vdW-DF3-opt2 predicts that tetragonal CsIrP in #129 has a ρ of 6.45 g/cm3, a decomposition energy ΔE_d (compound minus competing phases) of -6 meV atom⁻¹ and an electronic density of states at the Fermi level N(E_F) of 0.55 per eV per atom. rev-vdW-DF2 predicts that triclinic PdAu2TiO6 in #2 has a ρ of 8.97 g/cm3 and a decomposition energy ΔE_d (compound minus competing phases) of 143 meV atom⁻¹. r2SCAN gives LuRe2BC in Cmcm a ρ of 14.38 g/cm3, a decomposition energy ΔE_d (compound minus competing phases) of -6 meV atom⁻¹, a cohesive energy (E_coh) of 7.02 eV/atom and an electronic density of states at the Fermi level N(E_F) of 0.30 per eV per atom. r2SCAN+U predicts that triclinic TlCrVO7 in #1 has a ρ of 4.36 g/cm3 and a decomposition energy ΔE_d (compound minus competing phases) of 30 meV atom⁻¹. PBE predicts that triclinic Cs7Li2Si2O8 in #2 has a ρ of 2.68 g/cm3, a decomposition energy ΔE_d (compound minus competing phases) of -6 meV atom⁻¹, a cohesive energy (E_coh) of 4.17 eV/atom and an electronic density of states at the Fermi level N(E_F) of 0.14 per eV per atom. r2SCAN+rVV10 gives tetragonal GaZrSe in #129 a ρ of 6.93 g/cm3, a cohesive energy (E_coh) of 5.01 eV/atom and an electronic density of states at the Fermi level N(E_F) of 0.489 per eV per atom. r2SCAN gives trigonal Ti4As5 in #164 a ρ of 5.66 g/cm3, a decomposition energy ΔE_d (compound minus competing phases) of 56 meV atom⁻¹, a cohesive energy (E_coh) of 4.56 eV/atom and an electronic density of states at the Fermi level N(E_F) of 0.44 per eV per atom. r2SCAN predicts that monoclinic KVTeO5 in #14 (no spin) has a ρ of 3.49 g/cm3 and a cohesive energy (E_coh) of 4.71 eV/atom.